When a strontium atom occupying a hafnium lattice site adjacent to an interstitial copper atom in monoclinic HfO2 (charge 0, spin 1/2, about C1 symmetry, nucleus: O with 1 Cu at 1.92 Å and 3 Hf at 2.13 to 2.20 Å, 1.92 Å from the atom with the most spin) is calculated with PBEsol on HSE06 geometries, the isotropic ¹⁷O hyperfine coupling a is -28.2 MHz, the axial ¹⁷O hyperfine coupling b (A∥ = a + 2b) is -19.3 MHz, the quadrupole coupling eQVzz/h of ¹⁷O is -3.49 MHz and the net spin on the atom (in its Voronoi cell) is 0.115 electrons. We ran DD-PBE0 on HSE06 geometries on a strontium atom occupying a hafnium lattice site adjacent to an interstitial hydrogen atom in HfZrO4 (space group Pc) (polar orthorhombic phase, Hf and Zr in alternate (001) planes, charge 0, spin 1/2, about C1 symmetry, nucleus: O with 2 Hf at 2.04 to 2.14 Å and 1 Zr at 2.17 Å, 4.56 Å from the atom with the most spin) (remark: this charge is never the stable one) and found that its isotropic ¹⁷O hyperfine coupling a is -2.86 MHz, its axial ¹⁷O hyperfine coupling b (A∥ = a + 2b) is -3.28 MHz, its quadrupole coupling eQVzz/h of ¹⁷O is 1.50 MHz and its net spin on the atom (in its Voronoi cell) is 0.018 electrons. We ran binary-encounter-Bethe (BEB) theory on G0W0 levels//ωB97X-D3(BJ) on gaseous nPr (name: propyl radical) (remark: not checked against measurements) and found that its total electron-impact ionization cross section at 70 eV is 8.96 Å², its total electron-impact ionization cross section at 100 eV is 8.66 Å², its total electron-impact ionization cross section at 200 eV is 6.79 Å², its total electron-impact ionization cross section at 500 eV is 3.93 Å² and its total electron-impact ionization cross section at 1000 eV is 2.37 Å². We ran HSE06 on r2SCAN geometries on a Ga atom (bonded to 5 O; 3.81 Å from the defect) at an O vacancy (charge 0; the missing O was bonded to 3 Ga; nearest metals Ga at 1.6 Å, Ga at 1.7 Å, Ga at 1.8 Å, Ga at 3.2 Å and Ga at 3.4 Å) in amorphous form of Ga2O3 (remark: such values missed their lab check; a learned potential made the glass) and found that its quadrupole coupling C_Q of ⁷¹Ga is -17.6 MHz. When an O atom (bonded to 2 Si at 1.58 to 1.69 Å with an angle of 145°; 2.2 Å from the defect's centre; 0.9 Å into the amorphous SiO2 from the interface at the C face (000-1) of 4H-SiC) at interstitial H (charge -1; 0.2 Å into the amorphous SiO2 from the interface at the C face (000-1) of 4H-SiC) in a stack of nitrided SiO2 on the 4H-SiC{0001} faces is calculated with HSE06 ΔSCF (remark: atoms' shifts narrowly missed their lab check; one small model of the interface; atoms move off their sites), the core-level O 1s binding-energy shift (relative to the mean line inside the amorphous SiO2 without the defect) is -1.86 eV. We ran rev-vdW-DF2 on H2 on H-precovered Ru(10-15) (14.8 H/nm²) (supercell area of 1.35 nm²) (remark: an adsorbed state may be short-lived; it may split as it lands; the layer has a lower arrangement that the search missed) and found that its net Bader charge on the adsorbate is -0.02 e, its work function change on adsorption is -0.25 eV and its highest harmonic wavenumber of the adsorbate is 2532 cm-1. When 1L-GaS on polar 1L-CuGaP2Se6 (polar layer strained into a √3×√3 on 1×1 coincidence cell at 30° rotation, with both its copper side and its dipole facing GaS) is calculated with optB86b-vdW (remark: not checked against measurements; the polarity is only the starting one, as the polar layer doesn't keep both), the theoretical band gap is 0.56 eV. When the reaction Rh(hfac)(CO)2(g) + 2 HCOOH(g) → Rh(s) + CF3CHO(g) + 7 CO(g) + 1/2 H2(g) + 3 HF(g) (hfac: hexafluoroacetylacetonate) is calculated with ωB97M(2) with measured sublimation enthalpies (remark: the same calculation in ωB97M-V missed its lab check), the reaction enthalpy at 298 K is 3.00 eV.